Computed values

Within r²SCAN+D3(BJ), a bromine-for-sulfur substitution (site 10 of 10) in S10Ta2W3 (No. 1) (1 out of 20) is found to have a D(E) averaged from about 0.4 eV below to about 0.4 eV above E_F of 0.275 states/eV per atom.